Computed values

## C8H12F6N4O6S2Zn (space group P-1, No. 2)
r2SCAN+rVV10 results
m*_DOS (electrons): 11 m₀
CB effective density of states at room temperature: 9.3e+20 per cm³
splitting between the lowest and second-lowest conduction bands: 0.09 eV
hole effective mass mh*: 23 m₀
mdh*: 11 m₀
hole effective density of states (Nv) at room temperature: 9.1e+20 per cm³

## Ru7Sr2O18 (space group P-1, No. 2)
DFT (r2SCAN) results
elastic tensor component C24: -24.1 GPa
elastic tensor component C25: 0.0 GPa
elastic tensor component C26: -21.5 GPa
elastic tensor component C34: -7.4 GPa
elastic tensor component C35: -22.2 GPa
elastic tensor component C36: 7.2 GPa

## Mn2W (space group P6_3/mmc, No. 194)
DFT (r2SCAN) results
mean W Bader volume: 16.9 Å^3
mean Mn Bader volume: 11.3 Å^3

## AlZn2Mg5 (space group P6_3/mmc, No. 194)
DFT (r2SCAN) results
mean Bader effective charge QB of Mg: 1.40 e
mean Bader effective charge QB of Zn: -2.53 e
mean Bader effective charge QB of Al: -1.93 e